Computed values

We ran r2SCAN+rVV10 on Mo(CO)6 adsorbed on a full inhibitor layer of hexafluoroacetylacetone (enol) (bound by Hhfac → C5HO2F6* + ½ H2; 2.0 per nm²) on bare (110) face of tungsten (A = 1.48 nm² per cell) and found that its minimum O(molecule)–W(surface) distance is 2.31 Å, its height of the precursor Mo atom above the topmost heavy atom of the undisturbed layer is 1.1 Å and its net QTAIM (Bader) charge of the adsorbed species is -0.02 e.